Computed values

We ran r2SCAN on Co1 Sn1 U1 in P-62m and found that its color coordinate L* is 79, its CIELAB red-green coordinate a* is -2, its colour coordinate b* is 4 and its CIELAB chroma C* is 4.
We ran r2SCAN on Al1 Ga4 In1 in C2/m and found that its width of the energy range where the principal components of Re ε differ in sign is 0.00 eV and its average interband ε₂ between 800 and 2500 nm is 64.